Calculated properties

reactant complex of the gas-phase reaction Hf(CH3O)3Cp + SiH(OSiH3)3 → Hf(Si(OSiH3)3)(CH3O)3 + CpH, singlet; second reactant: a molecular model of a hydride; surface modeled: silica by ωB97X-D3(BJ) => r_Hf–C (bond cleaved in the reaction) 2.49 angstrom, Mayer bond index of the Hf-C bond that the reaction cleaves 1.74, r_H–Si (bond cleaved in the reaction) 1.47 angstrom, Mayer bond index of the H-Si bond that the reaction cleaves 0.97, Hf-Si internuclear distance for the bond formed in going from reactants to products 3.41 angstrom, Hf-Si MBO (bond formed on reaction) 0.02
Zr at the coincidence interface of Rh(111) with Al-terminated α-Al2O3(0001), one solute atom per 0.75 nm², matched at 3:1 surface cells, rotated by 30°, Al2O3 strained by -2.2% and -2.2% by r2SCAN (remark: not checked against measurements; an idealized interface, with no sites tried inside the Al2O3; the cell's two interfaces act on each other across the thin layer; a lower structure may exist; a lower, rearranged form isn't counted; the host has moments that may be an artifact) => E_seg at the most favorable segregation site, relative to a substitutional site in bulk Rh (negative if bound) -0.37 eV
BH3 on B/Rh(211) at an B precoverage of 10.3 atoms/nm², supercell area of 1.07 nm² by rev-vdW-DF2 => d(B_ads–Rh_surf), shortest 2.12 angstrom, d(H_ads–Rh_surf), shortest 1.80 angstrom, longest B-H bond length in the adsorbate 1.32 angstrom
amorphous In-Ga-Zn oxide (In:Ga:Zn = 2:3:1), Ga atom (neighbours O at 1.84, 1.85, 2.06 and 2.09 Å; H at 1.60 Å; nearest metal Zn at 2.98 Å; 1.6 Å from the defect) at an O vacancy holding one H (charge -1; as H on metal; the missing O was bonded to 3 In and 1 Ga; nearest metals Ga at 2.0 Å, In at 2.3 Å, In at 2.3 Å, In at 2.4 Å and Ga at 2.8 Å) by r2SCAN (remark: such values missed their lab check; a learned potential made the glass; it may ionize in a larger cell; metals trap two of the electrons, and in HSE06 such forms are almost never as stable as charge +1; includes a lasting rearrangement of the glass; the sign means little, as η is near 1) => C_Q(⁷¹Ga) -24.8 MHz, electric-field-gradient (EFG) asymmetry η 0.88
gaseous ZrEtCl, name: chloro(ethyl)zirconium by G0W0@ωB97X-D3(BJ)//ωB97X-D3(BJ) (remark: not checked against measurements; a ground state's spin is unsure) => electron binding energy of occupied level 7, numbered downward from the highest with degenerate levels taken together 13.7 eV, electron binding energy of occupied level 8, numbered downward from the highest with degenerate levels taken together 15.3 eV, electron binding energy of occupied level 9, numbered downward from the highest with degenerate levels taken together 15.9 eV, electron binding energy of occupied level 10, numbered downward from the highest with degenerate levels taken together 20.2 eV, electron binding energy of occupied level 11, numbered downward from the highest with degenerate levels taken together 24.0 eV, electron binding energy of occupied level 12, numbered downward from the highest with degenerate levels taken together 35.8 eV
gas-phase ion-pair formation e⁻ + Ga(NH2)(NHtBu)2 → Ga(NHtBu)2⁺ + NH2⁻ + e⁻ by B2GP-PLYP-D3(BJ)//ωB97X-D3(BJ) (remark: not checked against measurements) => 0 K thermochemical threshold energy 8.89 eV
0.25 ML O(fcc)/Ir(111)-(2×2), Nb atom (bonded to 5 Cl, and to O of the surface) of intact adsorbed NbCl5, θ = 0.98 nm⁻² by PBEsol ΔSCF on r²SCAN+rVV10 geometries (remark: not checked against measurements; partly dissociated, with a bond stretched by over 18%; at best metastable, as a reacted form is lower; a bond of the surface opens; less sure for a transition metal in a compound) => E_B(Nb 3d5/2) + Φ(adsorbate-free surface) − E_B(Nb 3d5/2 of Nb bonded to 5 Cl in gas-phase NbCl5) -3.33 eV
Ge(111), with one H on each top Ge atom, after adsorbing 6.4 H per nm², removal of one surface atom as GeH3(g), 1.25 nm² cell by RPBE//r²SCAN+rVV10 (remark: not checked against measurements; a rebuilt layer, which a real surface needn't reach; an upper bound) => energy required for removal at the least strongly held site found, any ligands being taken from the surface 2.25 eV
Mo((CH3)3CN)2(N(CH3)2)2 adsorbed on Mo(321) precovered with 9.0 NH per nm², supercell area of 1.67 nm² by rev-vdW-DF2 (remark: this method missed its lab check on clean surfaces; the layer rearranges into a higher form than its reference, and a lower one may exist; it may split as it lands; an adsorbed state may be short-lived; the search may have missed a lower arrangement of the layer) => ΔΔE_ads vs. clean surface (positive = weaker binding) 2.54 eV
magnesia, substitutional B on the Mg site adjacent to substitutional Sc on the Mg site, charge -1, spin 1/2, about Cs symmetry, nucleus: Sc with 6 O at 2.05 to 2.41 Å and 1 B at 2.38 Å, part of the defect, 2.38 Å from the atom with the most spin by HSE06 (remark: transition-metal guests' couplings missed their lab check) => isotropic ⁴⁵Sc hyperfine coupling constant A_iso -8.84 MHz, b(⁴⁵Sc) (where A_∥ = a + 2b) 8.86 MHz
clean Si(001)-2×1, strained by +1.5% in its plane, neutral In atom on Si's site, 2.44 nm² cell by r²SCAN+rVV10 (remark: a bare dimer is flat rather than buckled in some state; includes a rearrangement of the surface; on this stretched face a flat dimer may be lower) => average bond length between In in the second atomic layer and its host neighbors 2.67 angstrom, average In–host bond length, third atomic layer, beneath a dimer row 2.79 angstrom, d̄(In–host), fourth layer, under-row site 2.72 angstrom
h-BN (P63/mmc), N on B's site next to a vacancy of B, at the measured lattice, charge +1, spin 1, about C2v symmetry, nucleus: B with 3 N at 1.47 to 1.48 Å, 2.46 Å from the atom with the most spin by r²SCAN on HSE06 geometries => nuclear quadrupole coupling constant of ¹¹B 3.17 MHz, Voronoi atomic spin population ρ 0.064 electrons
reactant complex of the gas-phase ligand exchange Al(CH3CH(CH3)O)(CH3)2 + In(CH3)3 → Al(CH3)3 + In(CH3CH(CH3)O)(CH3)2, singlet state by PBE0-D3(BJ)//ωB97X-D3(BJ) (remark: not checked against measurements) => enthalpy at 298 K with respect to the infinitely separated reactants -55.4 kJ mol⁻¹
gaseous SbCl3(py), name: trichloro(pyridine)antimony by binary-encounter-Bethe (BEB) theory on Hartree-Fock orbitals with an ωB97M-V threshold (remark: not checked against measurements) => total ionization cross section at an incident electron energy of 10 eV 0.112 Å², total ionization cross section at an incident electron energy of 12 eV 0.872 Å², total ionization cross section at an incident electron energy of 15 eV 3.78 Å², total ionization cross section at an incident electron energy of 20 eV 9.36 Å², total ionization cross section at an incident electron energy of 30 eV 17.3 Å², total ionization cross section at an incident electron energy of 50 eV 23.7 Å²
GeH2(OH)–SeGeH3 + H2O (aqueous Ge–Se cleavage, GeSe cluster model), direct mechanism in pure water, no adduct, 3 extra explicit H2O by ωB97M-V/SMD//B3LYP-D4 (remark: this method missed its lab check) => relative electronic energy of the pre-reactive complex (separated reactants set to zero) -36.5 kJ mol⁻¹, apparent electronic barrier ΔE‡ from the separated reactants, Ge-O forms, Ge-Se breaks and H transfer 22.8 kJ mol⁻¹, electronic energy of the product complex relative to the isolated reactants 2.8 kJ mol⁻¹
single-silanol-terminated (101) surface of α-cristobalite SiO2 with a hydroxyl density of 4.9 nm⁻², etch step (*CH2)SiF(CH3)2 + HF(g) → *CH3 + SiF2(CH3)2(g) (HF breaking the last Si-C back bond), cell area 1.63 nm² by HSE06-D3(BJ)//r²SCAN+rVV10 => lowest unoccupied eigenvalue of the reacted slab, referenced to the vacuum level, with no gas-phase products present -1.27 eV
near-interface Ge vacancy in HfO2/Ge(001), 0.5 Å into the Ge from interface 1, the upper (001) face of Ge against HfO2, at a site bonded to 2 Ge + 2 O by HSE06 (remark: one site in one model; this method missed its lab check) => isotropic HFCC (73Ge) of the atom with the largest spin population, charge state -3 -172.7 MHz
rutile stannic oxide (P42/mnm), substitutional Ca on the Sn site, N↑ − N↓ equivalent to 3 μB at q = +1 and 2 μB at q = 0 by HISS (remark: the spin is unsure; such values missed their lab check) => vertical emission energy for radiative capture of an electron by the defect in charge state +1 1.71 eV, vertical absorption energy for exciting a valence band electron to the defect at charge +1 2.34 eV
zinc-blende AlAs (F-43m), vacancy of As, net spin 0 μB at charge +3 and 1 μB at charge +2 by r2SCAN (remark: one charge is never the lowest (negative U); such values missed their lab check) => lattice relaxation energy in charge state +3, starting from the relaxed structure of charge state +2 0.55 eV, Huang–Rhys factor for lattice relaxation after the charge-state change +2 → +3, evaluated in charge state +3 28, energy of the effective phonon mode at charge +3, 1D configuration coordinate for the +3/+2 transition 19 meV, lattice relaxation energy in charge state +2, starting from the relaxed structure of charge state +3 0.45 eV, Huang–Rhys factor for lattice relaxation after the charge-state change +3 → +2, evaluated in charge state +2 23, energy of the effective phonon mode at charge +2, 1D configuration coordinate for the +3/+2 transition 19 meV
ruthenium metal (P63/mmc), isolated 1.17 nm thick (10-10) slab, 10 atomic planes, Ru termination top and bottom with bulk-truncated d_12 = 0.78 Å, ordered F adsorption on the top side, coverage 8.7 atoms/nm² by r2SCAN (remark: magnetic here, unlike the bulk, perhaps spuriously) => F height above the topmost atom of the film 1.56 angstrom, smallest F adatom–Ru nearest-neighbour separation 2.06 angstrom
GaAlAs2 (P-4m2) with Cd on 6.25% of the Al sites (6.8×10²⁰ cm⁻³), ordered alloy, periodic array of neutral dopants, at the undoped r2SCAN lattice, no spin-orbit coupling by r2SCAN (remark: not checked against measurements) => conduction band energy at the Γ point with respect to the CBM in the pristine host 0.074 eV, doping shift ΔE_Γ − ΔE_c of the CB valley at Γ relative to the band edge -0.010 eV, Γ→M conduction valley energy at fraction 0.94 relative to the conduction band edge (undoped host) 0.304 eV, Δ energy of the conduction valley 0.94 of the way from Γ to M above the CBM, doped vs. undoped 0.034 eV
WO3 (P21/c), interstitial Ni by HSE06 (remark: a lower state may be missing; less sure for a partly filled d or f shell; the host's gap is unsure; this method missed its lab check) => triple donor level (2+/3+) above E_v 1.32 eV, triple donor level (2+/3+) below E_c 1.85 eV
interstitial O near the interface of amorphous Al2O3 on amorphous SiO2, 5.5 Å into the amorphous Al2O3 from interface 2, bonded to 1 O at charge +2, bonded to 2 Al at charge -2, Fermi level at the VBM of amorphous Al2O3, against O2 molecules by HISS (remark: one site in one model; the defect moves or rebonds away from this site; not converged with the cell's size; its depth differs with its charge; not checked against measurements) => E_form(q = -2) 6.17 eV
zinc-blende GeSi (F-43m), Ru on Ge's site, ordered model, neutral by PBEsol (partly with r²SCAN force constants) + T-matrix (remark: not checked against measurements; from a small supercell, whose images affect the defect strongly; the real, disordered material conducts heat much less well) => lowest-lying phonon scattering resonance frequency, phase-shift derived, sharp or broad 2.7 THz